First-principles data

Calculations on interstitial H near the interface of pseudomorphic Si on Si0.75Ge0.25(001) (1.3 Å into Si from interface 1, 2 Si bonds at q = +1, 1 Si bonds at q = -1) with HSE06 hybrid DFT (remark: one site in one model; shallow levels aren't counted) yield an equilibrium charge state with EF = E_VBM of Si0.75Ge0.25 of 1 e and a q(EF = E_CBM), Si0.75Ge0.25 of -1 e.

Calculations on the H interstitial near the interface between HfO2/SiO2 and Si0.75Ge0.25(001) strained to Si (bottom (001) Si0.75Ge0.25/SiO2 interface #4, site 0.5 Å into Si0.75Ge0.25, 1-fold coordinated to Si at q = +1, 1-fold to Si at q = -1) with HISS (remark: one site in one model; shallow levels aren't counted) yield an equilibrium charge state with EF = E_VBM of Si0.75Ge0.25 of 1 e and a q(EF = E_CBM), Si0.75Ge0.25 of -1 e.